Within DFT (r2SCAN), NiErB4 (space group I4/mmm) is found to have a nearest-neighbour B–B distance of 1.67 Å, a Ni–B nearest-neighbor distance of 2.06 Å and an Er–B nearest-neighbor distance of 2.74 Å.
Hg2RbFr2F7 (space group I4/mmm) was studied in DFT (r2SCAN), where its splitting of the top two valence bands equals 0.00 eV.
Within r²SCAN+U+rVV10, NiMgCsCl6 (space group C2) is found to have an electron m* (∥ b) of 2.1 m_e.
Al2La4O9 (space group P21/c) was studied in DFT (r2SCAN), where its ⟨V_Bader⟩(La) equals 19.1 Å³, its ⟨V_Bader⟩(Al) equals 3.6 Å³ and its ⟨V_Bader⟩(O) equals 16.9 Å³.
Within DFT (r2SCAN), Al4Rh2Ni (space group R-3m) is found to have a shear modulus μ of 82.7 GPa, a Young's modulus of 213 GPa, a Poisson's ratio (μ) of 0.29, a crystal density of 6.25 g/cm^3, a bulk modulus −V(∂P/∂V) of 166 GPa and an elastic anisotropy index Aᵁ of 0.03.
Cs2S2 (space group Immm) was studied in r²SCAN+rVV10, where its first-order pressure coefficient of the electronic gap equals 23.2 meV/GPa, its theoretical dE_g/d ln V equals -0.32 eV, its theoretical change in the smallest direct energy gap per unit volumetric strain equals -1.06 eV and its bulk modulus −V(∂P/∂V) equals 13.9 GPa.
Within DFT (r2SCAN), InRh2Ta2 (space group I4/mmm) (remark: metallic, and in good metals electrons carry most of the heat) is found to have a Pugh's ratio B/G of 3.86, a longitudinal sound velocity of 4.30 km/s, a vt of 1.89 km/s, an average elastic wave velocity vm of 2.13 km/s, a Debye temperature of 247 K and a minimum lattice thermal conductivity of 0.68 W m⁻¹ K⁻¹.
In2AgRh2Mg5 (space group P4/mbm) was studied in DFT (r2SCAN), where its volume equals 19 Å^3/atom.